* clean Cu(111), bis(cyclopentadienyl)ruthenium adsorbed on a full inhibitor layer of pyridine (bound by pyridine → C5H4N* + ½ H2; 4.7 per nm²), less one molecule per cell,, surface cell area 1.48 nm², p = 10 Pa: transition-state theory on optB88-vdW//r2SCAN+rVV10 (remark: not checked against measurements; with estimated vibrations) log10 of the equilibrium fractional coverage by the intact molecule, ignoring reactions (250 °C) -5.4
* amorphous Si3N4, surface groups: 4.3 NH2/nm² + 4.3 NH/nm², Mo(CO)6 adsorbed on a full inhibitor layer of butanal (bound by butanal → C4H8O*; 0.9 per nm²), surface cell area 1.16 nm², p = 10 Pa: transition-state theory on rev-vdW-DF2//r2SCAN+rVV10 (remark: not checked against measurements; one patch of a glass that a learned potential made; the slab has a lower form; with estimated vibrations) log10 of the equilibrium fractional coverage by the intact molecule, ignoring reactions (250 °C) -8.9
* amorphous SiO2 with 4.1 OH per nm², trimethylaluminium adsorbed on a full inhibitor layer of bis(dimethylamino)dimethylsilane (bound by SiMe2(NMe2)2 + H* → SiC4H12N* + C2H7N; 2.1 per nm²), 1.45 nm² cell, gas at 10 Pa: transition-state theory on optB88-vdW//r2SCAN+rVV10 (remark: not checked against measurements; one patch of a glass that a learned potential made; the slab has a lower form; with estimated vibrations) log10 of the equilibrium fractional coverage by the intact molecule, ignoring reactions (250 °C) -2.6
* clean TiN(100) surface, WF6 adsorbed on a full inhibitor layer of butanethiol (bound by BuSH → C4H9S* + ½ H2; 5.6 per nm²), surface cell area 1.78 nm², p = 10 Pa: transition-state theory on rev-vdW-DF2//r2SCAN+rVV10 (remark: not checked against measurements; its electronic state is in doubt; the reference layer relaxed to a lower form; with estimated vibrations) log10 of the equilibrium fractional coverage by the intact molecule, ignoring reactions (400 °C) -9.4
* bare Mo(110), bis(tert-butylimido)bis(dimethylamido)molybdenum adsorbed on a full inhibitor layer of ethanol (bound by EtOH → C2H5O* + ½ H2; 5.9 per nm²), 1.54 nm² cell, gas at 10 Pa: transition-state theory on rev-vdW-DF2//r2SCAN+rVV10 (remark: not checked against measurements; with estimated vibrations) log10 of the equilibrium fractional coverage by the intact molecule, ignoring reactions (250 °C) -10.4
* a-Al2O3 with a surface OH coverage of 7.2 per nm², Mo(C6H6)2 adsorbed on a full inhibitor layer of acetylacetone (enol) (bound by Hacac + OH* → C5H7O2* + H2O; 3.6 per nm²), surface cell area 1.11 nm², p = 10 Pa: transition-state theory on HSE06-D3(BJ)//r2SCAN+rVV10 (remark: not checked against measurements; a structure isn't fully relaxed; one patch of a glass that a learned potential made; the slab has a lower form; with estimated vibrations) log10 of the equilibrium fractional coverage by the intact molecule, ignoring reactions (250 °C) -6.6
* clean Ru(0001), (benzene)(1,3-cyclohexadiene)ruthenium adsorbed on a full inhibitor layer of acetic acid (bound by AcOH → C2H3O2* + ½ H2; 7.6 per nm²), less one molecule per cell,, surface cell area 1.57 nm², p = 10 Pa: transition-state theory on r2SCAN+rVV10 (remark: not checked against measurements; with estimated vibrations) log10 of the equilibrium fractional coverage by the intact molecule, ignoring reactions (250 °C) -9.7
* clean W(110), H2O adsorbed on a full inhibitor layer of acetic acid (bound by AcOH → C2H3O2* + ½ H2; 7.4 per nm²), surface cell area 1.48 nm², p = 10 Pa: transition-state theory on optB88-vdW//r2SCAN+rVV10 (remark: r2SCAN+rVV10 missed its lab check on layers' densities and losses) log10 of the equilibrium fractional coverage by the intact molecule, ignoring reactions (250 °C) -10.1
* bare WC(0001), ending in W, bis(ethylcyclopentadienyl)ruthenium adsorbed on a full inhibitor layer of aniline (bound by aniline → C6H6N* + ½ H2; 3.4 per nm²), surface cell area 0.88 nm², p = 10 Pa: transition-state theory on optB88-vdW//r2SCAN+rVV10 (remark: not checked against measurements; crowded by its periodic images; with estimated vibrations) log10 of the equilibrium fractional coverage by the intact molecule, ignoring reactions (250 °C) -2.8
* a-HfO2 with a surface OH coverage of 6.7 per nm², methoxo(methyl)bis(methylcyclopentadienyl)hafnium adsorbed on a full inhibitor layer of butylphosphonic acid (bound by BuPO3H2 + OH* → PC4H10O3* + H2O; 3.3 per nm²), surface cell area 1.19 nm², p = 10 Pa: transition-state theory on ωB97M-V//r2SCAN+rVV10 (remark: not checked against measurements; one patch of a glass that a learned potential made; with estimated vibrations) log10 of the equilibrium fractional coverage by the intact molecule, ignoring reactions (250 °C) -5.6
* amorphous RuO2 film on Ru(0001) bearing 3.8 OH/nm² (model of the native oxide on Ru), tetrakis(dimethylamido)hafnium adsorbed on a full inhibitor layer of (dimethylamino)trimethylsilane (bound by SiMe3(NMe2) + H* → SiC3H9* + C2H7N; 2.5 per nm²), surface cell area 1.57 nm², p = 10 Pa: transition-state theory on r2SCAN+rVV10 (remark: not checked against measurements; one patch of a glass that a learned potential made; with estimated vibrations) log10 of the equilibrium fractional coverage by the intact molecule, ignoring reactions (250 °C) -9.2
* Si(100)-(2×1), with one H on each dimer atom, carrying the product of Mo(CO)6 → Mo(CO)5* + CO, H2 adsorbed, surface cell area 1.18 nm², p = 10 Pa: transition-state theory on r2SCAN+rVV10 (remark: not checked against measurements) log10 of the equilibrium fractional coverage by the intact molecule, ignoring reactions (250 °C) -7.1